First-principles data

r2SCAN+rVV10 run on amorphous (ZnO)0.722(Ga2O3)0.111(GeO2)0.167 (remark: a learned potential made the glass; this method failed its lab check; its conductivities tend to be low) finished: Allen–Feldman thermal conductivity κ_AF at T = 600 K = 0.846 W/(m K)
r2SCAN+rVV10 run on amorphous Ge31Sb7Se62 (at.%) (remark: a learned potential made the glass; this method failed its lab check; its conductivities tend to be low) finished: Allen–Feldman thermal conductivity κ_AF at T = 600 K = 0.152 W/(m K)
r2SCAN+rVV10 run on amorphous H40Si30N20O10 (ρ = 2.102 g/cm³) (remark: a learned potential made the glass; this method failed its lab check; its conductivities tend to be low) finished: Allen–Feldman thermal conductivity κ_AF at T = 600 K = 0.766 W/(m K)
r2SCAN+rVV10 run on amorphous C48Si39N13 at 2.506 g/cm³ (remark: a learned potential made the glass; this method failed its lab check; its conductivities tend to be low) finished: Allen–Feldman thermal conductivity κ_AF at T = 100 K = 0.482 W/(m K), Allen–Feldman thermal conductivity κ_AF at T = 150 K = 0.753 W/(m K), Allen–Feldman thermal conductivity κ_AF at T = 200 K = 0.943 W/(m K), Allen–Feldman thermal conductivity κ_AF at T = 250 K = 1.07 W/(m K), Allen–Feldman thermal conductivity κ_AF at T = 400 K = 1.27 W/(m K), Allen–Feldman thermal conductivity κ_AF at T = 500 K = 1.32 W/(m K)